First-principles data

Crystal	Space group	System	Functional	Remark	Result
HfMoNbC	P6̄m2, hexagonal	-	DFT (PBE)	-	average DOS within approximately ±0.2 eV of the Fermi level 0.805 states/eV per atom
palladosilicide (palladium silicide)	-	-	DFT (PBEsol)	-	average DOS within approximately ±0.2 eV of the Fermi level 0.224 states/eV per atom
CuRuTi₂	P4/mmm, tetragonal	-	DFT (r2SCAN)	-	average DOS within approximately ±0.2 eV of the Fermi level 0.921 states/eV per atom; mean Fermi velocity ⟨vF⟩ 2.673 10⁵ m/s; Voigt–Reuss–Hill shear modulus 69.85 GPa; VRH-averaged elastic modulus E 185.5 GPa; C11 286.7 GPa; C12 140.8 GPa
CsCl-type YMg	-	-	AM05	-	average DOS within approximately ±0.2 eV of the Fermi level 1.241 states/eV per atom; mean Fermi velocity ⟨vF⟩ 2.947 10⁵ m/s; directionally averaged bare plasma frequency 3.836 eV; ρ0λ averaged over transport directions 11.22 10⁻¹⁶ Ω m²
TiLiSe₂	P3̄m1, trigonal	using the LiTiS₂ cell parameters	LDA+U	-	average DOS within approximately ±0.2 eV of the Fermi level 0.417 states/eV per atom; mean Fermi velocity ⟨vF⟩ 4.701 10⁵ m/s
MAX-phase AlTi₂N	-	+0.5% (0001) biaxial strain	DFT-LDA	-	average DOS within approximately ±0.2 eV of the Fermi level 0.468 states/eV per atom
Ni3In2S2	R-3m	-	DFT (PBEsol)	-	average DOS within approximately ±0.2 eV of the Fermi level 0.463 states/eV per atom
kotulskite (PdTe)	P63/mmc	at 2 GPa	DFT (PBEsol)	-	average DOS within approximately ±0.2 eV of the Fermi level 0.464 states/eV per atom; mean Fermi velocity ⟨vF⟩ 6.054 10⁵ m/s; ωp ∥ c 6.872 eV; ρ0λ averaged over transport directions 9.333 10⁻¹⁶ Ω m²; ρλ figure of merit for basal-plane transport 11.51 10⁻¹⁶ Ω m²; product of resistivity and electron mean free path along the c direction 6.771 10⁻¹⁶ Ω m²
B1 scandium monoselenide	-	-	PBE+SOC	-	average DOS within approximately ±0.2 eV of the Fermi level 0.642 states/eV per atom; mean Fermi velocity ⟨vF⟩ 6.205 10⁵ m/s
AlLiGe	P4/nmm, tetragonal	-	DFT (PBEsol)	doubtful	average DOS within approximately ±0.2 eV of the Fermi level 0.177 states/eV per atom
AlRu₂W	Fm3̄m, cubic	-	DFT (PBE)	-	average DOS within approximately ±0.2 eV of the Fermi level 1.032 states/eV per atom; mean Fermi velocity ⟨vF⟩ 2.449 10⁵ m/s
NbAs	P63/mmc	-	WC	-	average DOS within approximately ±0.2 eV of the Fermi level 0.480 states/eV per atom; mean Fermi velocity ⟨vF⟩ 2.607 10⁵ m/s